Simulation summary

According to a collision-limit estimate on ωB97M-V//PBE0-D3(BJ), the gas-phase reaction SiMe2Cl2 → SiMeCl2 + Me (remark: not checked against measurements) has a log10 of an upper bound on the high-pressure rate constant in s⁻¹ (200 °C) of -25.1, a log10 of an upper bound on the high-pressure rate constant in s⁻¹ (300 °C) of -17.4 and a log10 of an upper bound on the high-pressure rate constant in s⁻¹ (400 °C) of -12.1. At the a collision-limit estimate on ωB97M(2)//PBE0-D3(BJ) level, the gas-phase reaction AlMe2(OPh) → AlMe2 + OPh (remark: not checked against measurements) shows a log10 of an upper bound on the high-pressure rate constant in s⁻¹ (200 °C) of -28.8, a log10 of an upper bound on the high-pressure rate constant in s⁻¹ (300 °C) of -20.5 and a log10 of an upper bound on the high-pressure rate constant in s⁻¹ (400 °C) of -14.6. According to a collision-limit estimate on ωB97M-V//PBE0-D3(BJ), the gas-phase reaction RhF3 → RhF2 + F (remark: not checked against measurements; unsure, as CCSD(T) disagrees) has a log10 of an upper bound on the high-pressure rate constant in s⁻¹ (200 °C) of -9.9, a log10 of an upper bound on the high-pressure rate constant in s⁻¹ (300 °C) of -5.4 and a log10 of an upper bound on the high-pressure rate constant in s⁻¹ (400 °C) of -2.3. According to a collision-limit estimate on ωB97M(2)//PBE0-D3(BJ), the gas-phase reaction TiCl3Br → TiCl3 + Br (remark: not checked against measurements) has a log10 of an upper bound on the high-pressure rate constant in s⁻¹ (200 °C) of -18.1, a log10 of an upper bound on the high-pressure rate constant in s⁻¹ (300 °C) of -12.0 and a log10 of an upper bound on the high-pressure rate constant in s⁻¹ (400 °C) of -7.8.